First-principles data

When one Kr atom in Al2SiO5 (amorphous) (at one cell's bottleneck, in a ring of 3 Al, 4 Si and 7 O atoms, centred 0.95 Å from the nearest atom of the undisturbed glass, closest contact Kr to Al 2.56 Å, at the transition state) is calculated with r²SCAN+rVV10 (remark: a learned potential made the glass; bonds of the glass change), the Bader charge of Kr is 0.00 e, the largest displacement of an atom of the glass is 2.00 Å, the strain energy of the glass is 2.65 eV and the strain energy that stays once the gas is removed is 0.17 eV.

When one Kr atom in amorphous Zr2Al2O7 (at one cell's lowest site, centred 1.58 Å from the nearest atom of the undisturbed glass, closest contact Kr to O 2.58 Å, at rest) is calculated with r²SCAN+rVV10 (remark: a learned potential made the glass; bonds of the glass change), the Bader charge of Kr is 0.00 e, the largest displacement of an atom of the glass is 1.36 Å, the strain energy of the glass is 1.55 eV and the strain energy that stays once the gas is removed is 0.91 eV.

When one Kr atom in organosilicate glass (SiCOH) with CH3/Si = 1 (Si22C22O33H66 model) (at the top of the barrier in one periodic cell's bottleneck, closest contact 2.79 Å between Kr of the gas and H of the glass, opening centred 1.75 Å from the nearest atom of the undisturbed structure) is calculated with r²SCAN+rVV10 (remark: the glass is a bond-switching model; the barrier is only a lower bound for its path; one of the path's saddles is unconfirmed, so the barrier may be too low), the Bader charge of Kr is 0.01 e, the largest displacement of an atom of the glass is 1.91 Å, the strain energy of the glass is 0.31 eV and the strain energy that stays once the gas is removed is 0.04 eV.